r²SCAN run on InPd4Sr2Si3 [P-4m2] finished: nearest-neighbour bond length d(Pd–Si) = 2.44 Å, nearest-neighbour bond length d(Pd–In) = 2.66 Å, nearest-neighbour bond length d(Sr–Pd) = 3.27 Å
r2SCAN+rVV10 run on SnIn2PbCl6 [R3] finished: nearest-neighbour bond length d(Sn–Cl) = 2.67 Å, nearest-neighbour bond length d(Pb–Cl) = 2.78 Å, nearest-neighbour bond length d(In–Cl) = 3.00 Å
r2SCAN+rVV10 run on C10H8IN3NiO [C2/m] finished: nearest-neighbour bond length d(C–H) = 1.08 Å, nearest-neighbour bond length d(O–N) = 1.17 Å, nearest-neighbour bond length d(C–N) = 1.34 Å, nearest-neighbour bond length d(Ni–N) = 1.61 Å, nearest-neighbour bond length d(Ni–I) = 2.58 Å
r²SCAN run on Y2AgAu3 [P-3m1] finished: nearest-neighbour bond length d(Ag–Au) = 2.86 Å, nearest-neighbour bond length d(Y–Au) = 2.93 Å
r2SCAN+U run on NpScLaO6 [P-31c] finished: nearest-neighbour bond length d(Np–O) = 2.06 Å, nearest-neighbour bond length d(Sc–O) = 2.11 Å, nearest-neighbour bond length d(La–O) = 2.46 Å
r2SCAN+rVV10 run on Tl2PaU2S6 [C2/m] finished: nearest-neighbour bond length d(Pa–S) = 2.74 Å, nearest-neighbour bond length d(U–S) = 2.79 Å, nearest-neighbour bond length d(Tl–S) = 3.21 Å
r2SCAN+U run on Fe2IrO6 [Pnnm] finished: nearest-neighbour bond length d(Ir–O) = 1.91 Å, nearest-neighbour bond length d(Fe–O) = 1.92 Å
r²SCAN run on RhLaPO [P4/nmm] finished: nearest-neighbour bond length d(Rh–P) = 2.35 Å, nearest-neighbour bond length d(La–O) = 2.37 Å
r²SCAN run on Cu5AuZn6 [Cmmm] finished: nearest-neighbour bond length d(Cu–Zn) = 2.53 Å, nearest-neighbour bond length d(Au–Zn) = 2.66 Å
r²SCAN run on ZnRu2W [P4/mmm] finished: nearest-neighbour bond length d(Ru–Zn) = 2.64 Å, nearest-neighbour bond length d(W–Ru) = 2.64 Å
r²SCAN run on Rb2UZrO6 [Fm-3m] finished: nearest-neighbour bond length d(U–O) = 2.10 Å, nearest-neighbour bond length d(Zr–O) = 2.12 Å, nearest-neighbour bond length d(Rb–O) = 2.99 Å
r2SCAN+rVV10 run on Cs2TeCl4F2 [I4/mmm] finished: nearest-neighbour bond length d(Te–F) = 2.05 Å, nearest-neighbour bond length d(Te–Cl) = 2.57 Å, nearest-neighbour bond length d(Cs–Cl) = 3.58 Å